Calculated properties

Crystal	Symmetry	System	Method	Remark	Result
Pt5Pd	Cmmm	+1.5% shear strain between [001] and [100]	r2SCAN meta-GGA	-	average distance from each atom to its closest neighbor 2.760 angstrom; shortest Pt–neighbor distance in the first coordination shell 2.760 angstrom; distance from platinum to the furthest atom in its first coordination sphere 2.810 angstrom
Ga2 N4 Sc1 Y1	P4mm	at the lattice parameters of YScIn2N4	HSE06 hybrid DFT	-	average distance from each atom to its closest neighbor 2.109 angstrom; average of the 6 shortest interatomic distances from the Ga site 2.304 angstrom
Au2 In3	P-3m1	at the lattice parameters of Ir2In3	r2SCAN meta-GGA	-	average distance from each atom to its closest neighbor 2.667 angstrom; average of the 11 shortest interatomic distances from the Au site 2.917 angstrom
Hg1 Mn4 S1 Te4	R3m	at the lattice parameters of Mg4HgSTe4	HSE06 hybrid DFT	-	average distance from each atom to its closest neighbor 2.696 angstrom; average of the 4 shortest interatomic distances from the Mn site 2.728 angstrom
TaTe4	P4/mcc	+1.12% shear strain between [110] and [001]	r2SCAN meta-GGA	-	average distance from each atom to its closest neighbor 2.888 angstrom; shortest Ta–neighbor distance in the first coordination shell 2.888 angstrom; distance from tantalum to the furthest atom in its first coordination sphere 2.894 angstrom
Bi2 Ga7 P3 Sb2	R3m	at the lattice parameters of In7P3Bi2Sb2	r2SCAN meta-GGA	-	average distance from each atom to its closest neighbor 2.643 angstrom; average of the 4 shortest interatomic distances from the Ga site 2.748 angstrom
Al2 Ga1 P1 Sb2	P3m1	(0001) biaxial strain, ε_∥ = +3.6%, ε_⊥ = 0	r2SCAN meta-GGA	-	average distance from each atom to its closest neighbor 2.570 angstrom; shortest Al–neighbor distance in the first coordination shell 2.379 angstrom; distance from aluminum to the furthest atom in its first coordination sphere 2.699 angstrom
Ti3Zn2Sn	P4/mmm	on the lattice of Ti3Zn2Ga	r2SCAN meta-GGA	-	average distance from each atom to its closest neighbor 2.709 angstrom; average of the 12 shortest interatomic distances from the Sn site 2.895 angstrom
ZrPt2S2Se4	P3m1	+3% shear strain between [11-20] and [1-100]	r²SCAN+D3(BJ)	-	average distance from each atom to its closest neighbor 2.507 angstrom; shortest S–neighbor distance in the first coordination shell 2.415 angstrom; distance from sulfur to the furthest atom in its first coordination sphere 2.569 angstrom
Nb1 Ru1 Zr1	I4mm	at the lattice parameters of TaNbRu	r2SCAN meta-GGA	-	average distance from each atom to its closest neighbor 2.723 angstrom; average of the 14 shortest interatomic distances from the Zr site 2.977 angstrom
Cd3 S1 Te3 Zn1	Pmm2	uniaxial strain ∥ [001]: +2%, transverse dimensions constant	HSE06 hybrid DFT	-	average distance from each atom to its closest neighbor 2.651 angstrom; shortest S–neighbor distance in the first coordination shell 2.523 angstrom; distance from sulfur to the furthest atom in its first coordination sphere 2.588 angstrom
Mg1 Ni3 S4	P-43m	[001], [110] shear strain component = +4.5%	r2SCAN meta-GGA	-	average distance from each atom to its closest neighbor 2.260 angstrom; shortest Mg–neighbor distance in the first coordination shell 2.323 angstrom; distance from magnesium to the furthest atom in its first coordination sphere 2.587 angstrom
Ta6Te3S	Amm2	-3% uniaxial strain along [010], other dimensions held	r²SCAN+D3(BJ)	-	average distance from each atom to its closest neighbor 2.711 angstrom; shortest S–neighbor distance in the first coordination shell 2.532 angstrom; distance from sulfur to the furthest atom in its first coordination sphere 2.597 angstrom
Al1 As4 In3	R3m	at the lattice parameters of In3AlP4	r2SCAN meta-GGA	-	average distance from each atom to its closest neighbor 2.485 angstrom; average of the 4 shortest interatomic distances from the As site 2.513 angstrom
zinc-blende GaN	-	uniaxial strain ∥ [111]: +3%, transverse dimensions constant	r2SCAN meta-GGA	-	average distance from each atom to its closest neighbor 1.964 angstrom; shortest Ga–neighbor distance in the first coordination shell 1.964 angstrom; distance from gallium to the furthest atom in its first coordination sphere 1.991 angstrom
Br1 Ga1 I2	Cm	at the lattice parameters of AlBrI2	HSE06+D3	-	average distance from each atom to its closest neighbor 2.433 angstrom; average of the 4 shortest interatomic distances from the Ga site 2.533 angstrom
Au3 V1	P4/mmm	at the lattice parameters of NbAu3	r2SCAN meta-GGA	-	average distance from each atom to its closest neighbor 2.815 angstrom; average of the 12 shortest interatomic distances from the V site 2.826 angstrom
Ca1 Cu2 Sc1 Ta1	I-4m2	-	r2SCAN meta-GGA	doubtful: two programs disagree under PBEsol	average distance from each atom to its closest neighbor 2.656 angstrom; lattice constant a 4.313 angstrom; lattice constant c 10.83 angstrom; average of the 5 shortest interatomic distances from the Cu site 2.586 angstrom
wurtzite ZnS	P6_3mc	[0001], [11-20] shear strain component = +3%	r2SCAN meta-GGA	-	average distance from each atom to its closest neighbor 2.330 angstrom; shortest Zn–neighbor distance in the first coordination shell 2.330 angstrom; distance from zinc to the furthest atom in its first coordination sphere 2.339 angstrom
Hg2Mn2S3Te	Pm	on the lattice of Pb2Mn2S3Te	r2SCAN meta-GGA	-	average distance from each atom to its closest neighbor 2.492 angstrom; average of the 3 shortest interatomic distances from the Hg site 2.604 angstrom
Cl1 F1 Rb1	I4/mmm	at the lattice parameters of CsClF	r2SCAN meta-GGA	-	average distance from each atom to its closest neighbor 2.442 angstrom; average of the 5 shortest interatomic distances from the Rb site 2.971 angstrom
As2 B3 Sb1	I-4m2	(001) biaxial strain, ε_∥ = +2%, ε_⊥ = 0	r2SCAN meta-GGA	-	average distance from each atom to its closest neighbor 2.151 angstrom; shortest As–neighbor distance in the first coordination shell 2.130 angstrom; distance from arsenic to the furthest atom in its first coordination sphere 2.137 angstrom
2H-WSe2	P63/mmc	+2.25% shear strain between [1-100] and [11-20]	HSE06+D3	-	average distance from each atom to its closest neighbor 2.506 angstrom; shortest W–neighbor distance in the first coordination shell 2.506 angstrom; distance from tungsten to the furthest atom in its first coordination sphere 2.523 angstrom
La3 Sn1 Zn2	P4/mmm	at the lattice parameters of La3Zn2Al	r2SCAN meta-GGA	-	average distance from each atom to its closest neighbor 3.234 angstrom; average of the 8 shortest interatomic distances from the Sn site 3.380 angstrom
wurtzite ZnO	P63mc	+6.75% shear strain between [0001] and [1-100]	r2SCAN meta-GGA	-	average distance from each atom to its closest neighbor 1.975 angstrom; shortest Zn–neighbor distance in the first coordination shell 1.975 angstrom; distance from zinc to the furthest atom in its first coordination sphere 1.983 angstrom
S10 Sn3 Ti2	P-3m1	at the lattice parameters of Hf2Sn3S10	r²SCAN+D3(BJ)	-	average distance from each atom to its closest neighbor 2.532 angstrom; average of the 6 shortest interatomic distances from the Ti site 2.478 angstrom
Ba1 Cs1 F3	R3c	at the lattice parameters of FrBaF3	HSE06 hybrid DFT	-	average distance from each atom to its closest neighbor 2.678 angstrom; average of the 6 shortest interatomic distances from the Cs site 3.120 angstrom
As1 Ga3 P2	Imm2	at the lattice parameters of Al3P2As	DFT (PBEsol)	-	average distance from each atom to its closest neighbor 2.379 angstrom; average of the 4 shortest interatomic distances from the Ga site 2.398 angstrom
O1 P2 Zr2	C2/m	(100) biaxial strain, ε_∥ = -3%, ε_⊥ = 0	r2SCAN meta-GGA	-	average distance from each atom to its closest neighbor 2.244 angstrom; shortest O–neighbor distance in the first coordination shell 2.031 angstrom; distance from oxygen to the furthest atom in its first coordination sphere 2.125 angstrom
C2 Hf1 N2 V3	P3m1	at the lattice parameters of HfTa3C2N2	r2SCAN meta-GGA	-	average distance from each atom to its closest neighbor 2.232 angstrom; average of the 6 shortest interatomic distances from the V site 2.244 angstrom
La1 Li1 Pt1 Sn1	F-43m	at the lattice parameters of LiScPtSn	r2SCAN meta-GGA	-	average distance from each atom to its closest neighbor 2.809 angstrom; average of the 8 shortest interatomic distances from the La site 2.809 angstrom
Ca1 La1 S2	R-3m	at the lattice parameters of CaYS2	r2SCAN meta-GGA	-	average distance from each atom to its closest neighbor 2.768 angstrom; average of the 6 shortest interatomic distances from the La site 2.858 angstrom